Q: What does HSE06 ΔSCF on r²SCAN geometries give for an In atom (with a share of the trapped electrons; neighbours O at 2.12, 2.19, 2.21, 2.27 and 2.34 Å; nearest metal In at 2.93 Å; 2.08 Å from the defect) at an O vacancy (charge 0; the missing O was bonded to 3 In and 1 Zn; nearest metals In at 2.0 Å, In at 2.1 Å, Zn at 2.5 Å, In at 2.7 Å and Zn at 2.9 Å) in amorphous In-Ga-Zn oxide (In:Ga:Zn = 3:1:1) (remark: not checked against measurements; a learned potential made the glass; it may ionize in a larger cell)?
A: The ΔE$_B$(In 3d) with respect to the pristine-film In average is -0.58 eV.

Task: estimate the harmonic transition-state theory on rev-vdW-DF2 result for the reaction Rh(hfac)(CO)2* → Rh(CO)2* + hfac* on Rh(111) precovered with 7.6 O per nm² (1.57 nm² cell, hfac: hexafluoroacetylacetonate) (remark: this method missed its lab check on clean surfaces' barriers; the layer has a lower arrangement that the search missed; the barrier may be too high, as the path starts above the reactants' lowest state; the layer rearranges into a higher form than its reference, and a lower one may exist; the search may have missed a lower arrangement of the layer; may be too fast, as any rise to the separated fragments isn't counted).
Answer: log10 of the reactive sticking coefficient at 300 °C, neglecting site blocking by the layer -11.9